## hexagonal intermetallic Ti₂PtAl₃ [P6₃/mmc]
MACE-MPA-0 (machine-learned potential) results
volume: 15.9 Å³/atom

## trigonal vanadium iridium nickel silicide V₂IrNi₂Si₄ [P3m1]
DFT (PBEsol) results
volume: 14.1 Å³/atom

## hexagonal barium strontium iodide Ba₂SrI₆ [P6̄2m], +1.6% uniaxial strain along [11-20]
DFT (PBEsol) results
volume: 38.7 Å³/atom

## orthorhombic intermetallic TiRuAl [Amm2], +3% uniaxial strain along [001]
DFT (PBEsol) results
volume: 15.3 Å³/atom

## Mn5SeTe4 [I-4m2], spins alternating (110) planes
r2SCAN meta-GGA results
volume: 30.0 Å³/atom

## orthorhombic strontium calcium magnesium chloride Sr₂CaMgCl₈ [Cmmm], +2% biaxial strain in the (100) plane
r2SCAN meta-GGA results
volume: 29.9 Å³/atom

## TiPt2S2Se4 [P3m1], at 1 GPa
r2SCAN+D3(BJ)-ATM results
volume: 20.4 Å³/atom

## tetragonal intermetallic Ba₂Pt₃CuSn₄ [P4̄m2], at 1.5 GPa
r2SCAN meta-GGA results
volume: 23.7 Å³/atom

## Ir4Rh5Ni [P4/mmm], -1% uniaxial strain along [001]
DFT (PBEsol) results
volume: 13.4 Å³/atom

## V2MoSe6 [P-1]
r2SCAN+rVV10 results
volume: 20.4 Å³/atom

## CuAg5As2S8 [C2]
DFT (PBEsol) results
volume: 21.1 Å³/atom

## Ni4Sn [R-3m]
DFT (PBEsol) results
volume: 13.0 Å³/atom

## cubic Cl6 Fr2 Te1 [Fm3̄m], +2.4% biaxial strain in the (110) plane
DFT (PBEsol) results
volume: 33.7 Å³/atom

## hexagonal ordered W₀.₅Mo₀.₅S₂ [P6̄m2]
r2SCAN+D3(BJ) results
volume: 17.9 Å³/atom

## trigonal S1 Se7 Sn3 V1 [P3m1]
rVV10 results
volume: 25.1 Å³/atom

## InGa3P2As2 [P3m1]
DFT (PBEsol) results
volume: 22.7 Å³/atom